Calculated properties

thermal ALD of IrAl on Al/Ir-terminated IrAl(110) from Ir(acac)(CO)2, then Al(CH3)3, doses: 10 Pa for 2 s then 100 Pa for 10 s, with 5 s purges, acac: acetylacetonate
functional: a mean-field microkinetic model on r2SCAN+rVV10//rev-vdW-DF2 (worse than guessing on published processes)
remark: this model missed its lab check; growth from the precursor alone may be false; the model has no sink for the precursor's carbon, so any that stays limits growth; no growth of IrAl, with solid Al2O3 favoured; that may be false, as this functional puts deposition too far uphill
net Al gain per ALD cycle at a substrate temperature of 100 °C: 0.00 atoms/nm²
net Ir gain per ALD cycle at a substrate temperature of 100 °C: 0.00 atoms/nm²

thermally driven ALD of Ni2Al3 on (10-11)-oriented, Al-terminated Ni2Al3 with the pulse sequence Ni(MeNC(Me)NMe)2 → AlH(CH3)2, doses: 10 Pa for 2 s then 100 Pa for 10 s, with 5 s purges, Me-amd: N,N'-dimethylacetamidinate
functional: a mean-field microkinetic model on r2SCAN+rVV10//rev-vdW-DF2 (worse than guessing on published processes)
remark: this model missed its lab check; growth from the precursor alone may be false; the precursor already loosens a ligand as it lands; the model has no sink for the precursor's carbon, so any that stays limits growth; saturation is unsure, as dense layers rebuild the surface; the cycles deposit an excess of the co-reactant's metal, off the film's composition, with solid AlN favoured; the amount may depend on the film's assumed reach; the co-reactant alone keeps depositing its own metal
net Al gain per ALD cycle at a substrate temperature of 400 °C: 850000 atoms/nm²
net Ni gain per ALD cycle at a substrate temperature of 400 °C: 6.9 atoms/nm²

thermal ALD of NiAl on Al/Ni-terminated NiAl(110) from Ni(dmap)2, then AlCl3, then H2, doses: 10 Pa for 2 s then 100 Pa for 10 s then 100 Pa for 10 s, with 5 s purges, dmap: 1-dimethylamino-2-propoxide
functional: a mean-field microkinetic model on rev-vdW-DF2 (worse than guessing on published processes)
remark: this model missed its lab check; growth from the precursor alone may be false; the model has no sink for the precursor's carbon, so any that stays limits growth; saturation is unsure, as dense layers rebuild the surface; no growth of NiAl, with solid Al2O3 favoured; that may be false, as this functional puts deposition too far uphill; a gap in growth may be false, as a full layer can jam in the model
net Al gain per ALD cycle at a substrate temperature of 100 °C: 0.00 atoms/nm²
net Ni gain per ALD cycle at a substrate temperature of 100 °C: 0.059 atoms/nm²

thermal ALD of Al3Ti on Al-terminated Al3Ti(110) from TiBr4, then AlH3(N(CH3)3), doses: 10 Pa for 2 s then 100 Pa for 10 s, with 5 s purges
functional: a mean-field microkinetic model on optB88-vdW//rev-vdW-DF2 (worse than guessing on published processes)
remark: this model missed its lab check; some by-products' volatility is assumed; saturation is unsure, as dense layers rebuild the surface; the cycles deposit an excess of the co-reactant's metal; the amount may depend on the film's assumed reach; the co-reactant alone keeps depositing its own metal; not yet steady
net Al gain per ALD cycle at a substrate temperature of 400 °C: 420 atoms/nm²

thermal ALD of RuAl on Al-terminated RuAl(100) from Ru(chd)(CO)3, then Al(C2H5)3, doses: 10 Pa for 2 s then 100 Pa for 10 s, with 5 s purges, chd: 1,3-cyclohexadiene
functional: a mean-field microkinetic model on rev-vdW-DF2 (worse than guessing on published processes)
remark: this model missed its lab check; growth from the precursor alone may be false; the model has no sink for the precursor's carbon, so any that stays limits growth; the cycles deposit an excess of the co-reactant's metal, with solid Al2O3 favoured; the co-reactant alone keeps depositing its own metal
net Al gain per ALD cycle at a substrate temperature of 300 °C: 23 atoms/nm²

thermal ALD of ZrAl3 on the Al-terminated ZrAl3(110) surface of the D0₂₃ structure, with ZrI4, Al(CH3)3 and H2 as first, second and third reactants, doses: 10 Pa for 2 s then 100 Pa for 10 s then 100 Pa for 10 s, with 5 s purges
functional: a mean-field microkinetic model on rev-vdW-DF2 (worse than guessing on published processes)
remark: this model missed its lab check; saturation is unsure, as dense layers rebuild the surface; growth, with solid C favoured; the amount may depend on the film's assumed reach; the co-reactant alone keeps depositing its own metal
net Al gain per ALD cycle at a substrate temperature of 400 °C: 7.5 atoms/nm²
net Zr gain per ALD cycle at a substrate temperature of 400 °C: 2.5 atoms/nm²

thermal atomic layer deposition of Al3Ta from Ta(CH3O)5, followed by Al(CH3)3 and then H2, on the Al-terminated Al3Ta(110) surface, doses: 10 Pa for 2 s then 100 Pa for 10 s then 100 Pa for 10 s, with 5 s purges
functional: a mean-field microkinetic model on RPBE//rev-vdW-DF2 (worse than guessing on published processes)
remark: this model missed its lab check; the model has no sink for the precursor's carbon, so any that stays limits growth; saturation is unsure, as dense layers rebuild the surface; no growth of Al3Ta, with solid Al2O3 favoured; that may be false, as this functional puts deposition too far uphill; not yet steady
net Al gain per ALD cycle at a substrate temperature of 100 °C: -0.013 atoms/nm²

thermal atomic layer deposition of Al3Sc from ScI3 followed by Al(CH3)3 on the mixed Al/Sc-terminated Al3Sc(111) surface, doses: 10 Pa for 2 s then 100 Pa for 10 s, with 5 s purges
functional: a mean-field microkinetic model on rev-vdW-DF2 (worse than guessing on published processes)
remark: this model missed its lab check; saturation is unsure, as dense layers rebuild the surface; no growth of Al3Sc, with solid C favoured; that may be false, as this functional puts deposition too far uphill; growth may be false, as a reactant would probably just condense
net Al gain per ALD cycle at a substrate temperature of 200 °C: 0.00 atoms/nm²
net Sc gain per ALD cycle at a substrate temperature of 200 °C: 0.00 atoms/nm²
net Al gain per ALD cycle at a substrate temperature of 300 °C: 0.00 atoms/nm²
net Sc gain per ALD cycle at a substrate temperature of 300 °C: 0.00 atoms/nm²

thermal ALD of CoAl on Al/Co-terminated CoAl(110) from Co(tmeda)Cl2, then Al(CH3CH(CH2)CH3)3, doses: 10 Pa for 2 s then 100 Pa for 10 s, with 5 s purges, tmeda: tetramethylethylenediamine
functional: a mean-field microkinetic model on rev-vdW-DF2 (worse than guessing on published processes)
remark: this model missed its lab check; the model has no sink for the precursor's carbon, so any that stays limits growth; no growth of CoAl, with solid C favoured; that may be false, as this functional puts deposition too far uphill
net Al gain per ALD cycle at a substrate temperature of 400 °C: 0.00 atoms/nm²
net Co gain per ALD cycle at a substrate temperature of 400 °C: 0.00 atoms/nm²

thermal ALD of CuAl on Al/Cu-terminated η2-CuAl(001) (axes b < c < a) from Cu(dmap)2, then AlI3, then H2, doses: 10 Pa for 2 s then 100 Pa for 10 s then 100 Pa for 10 s, with 5 s purges, dmap: 1-dimethylamino-2-propoxide
functional: a mean-field microkinetic model on RPBE//rev-vdW-DF2 (worse than guessing on published processes)
remark: this model missed its lab check; growth from the precursor alone may be false; the precursor already loosens a ligand as it lands; the model has no sink for the precursor's carbon, so any that stays limits growth; saturation is unsure, as dense layers rebuild the surface; no growth of CuAl; that may be false, as this functional puts deposition too far uphill; not yet steady
net Al gain per ALD cycle at a substrate temperature of 100 °C: 0.00 atoms/nm²
net Cu gain per ALD cycle at a substrate temperature of 100 °C: 0.015 atoms/nm²